Computed values

* monoclinic Mg₃CdZn₂O₆ (space group Cm, no. 8), +2.4% (001) biaxial strain: MACE-MPA-0 (machine-learned potential) energy relative to the unstrained cell 7.344 meV/atom, mean in-plane stress, positive in tension 3.631 GPa